DFT results

Al3AsCd3Sb2Se3 in Cm / rSCAN (remark: doubtful: it includes the strain energy of another functional's geometry) / E_mix (ref. CdAlAsSe and CdAlSbSe, both R3m) -0.303 meV atom⁻¹